Simulation summary

formula; symmetry; case; theory; remark; initial-state As 3d BE shift vs. the perfect crystal (avg. of 3 atoms, 3.3 Å from defect center) [eV]; initial-state As 3d BE shift vs. the perfect crystal (avg. of 5 atoms, 4.0 Å from defect center) [eV]; initial-state As 3d BE shift vs. the perfect crystal (avg. of 3 atoms, 4.7 Å from defect center) [eV]
zinc-blende GaAs; F-43m; Mg on Ga's site next to N on As's site, charge -1; r2SCAN meta-GGA; "such values missed their lab check; one k-point can split like atoms by about 0.3 eV"; -0.71; -0.20; -0.17